Computed values

Within transition-state theory on rev-vdW-DF2//r2SCAN+rVV10 (no better than guessing on published processes), the initial uptake of HfCl4 after the inhibitor 3-hexyne (100 Pa; a layer with a one-molecule gap in each cell wherever it stays) on bare TiN(100) versus amorphous SiO2 with 4.1 OH per nm² (precursor at 10 Pa) (remark: this method missed its lab check on sticking probabilities; first steps on ideal surfaces, not a film's selectivity; one patch of a glass that a learned potential made; the limits are for a further step that takes 1 s or no time; the slab has a lower form; this approach missed its lab check on selectivity; uptake on TiN(100) may be too high) is found to have a lower limit of the base-10 logarithm of the rate of uptake on TiN(100) relative to that on SiO2 at 350 °C of -10.3 and an upper limit of log10 of the uptake rate on TiN(100) over that on SiO2 at 350 °C of 0.8.